Calculated properties

formula & case & method & remark & energy of the initial state with respect to the neutral site plus free H2S [eV] \\
\hline
a regular Si-Si bond near the interface of SiO2 on Si0.75Ge0.25(001) strained to Si & 1.6 Å into the Si0.75Ge0.25 from interface 1, total charge 0, reaction: Si-Si + H2S → Si-SH + H-Si & HSE06 & one path at one site in one model; an end point may not be fully relaxed; the reactants have a lower arrangement; not checked against measurements & 1.03 \\